Compound; Symmetry; Case; Method; Remark; Result
the reaction CH3CCHC(CH2)O* → CH2CCHC(CH2)O* + H* on Mo(110); -; -; optB88-vdW//rev-vdW-DF2; not checked against measurements; reaction energy (each species adsorbed separately) -0.17 eV
monoclinic HfO2; P2_1/c; interstitial Ta atom (Ta_i), charge 0, spin 1/2, about C1 symmetry, nucleus: Hf with 7 O at 2.07 to 2.30 Å and 1 Ta at 2.60 Å, 2.6 Å from the atom with the most spin; HSE06; "hardly checked against measurements for such a metal; the orbital term is left out, and may be large; the isotropic part lacks core polarization"; "isotropic ¹⁷⁷Hf hyperfine coupling a -8.32 MHz; axial ¹⁷⁷Hf hyperfine coupling b (A∥ = a + 2b) 3.72 MHz"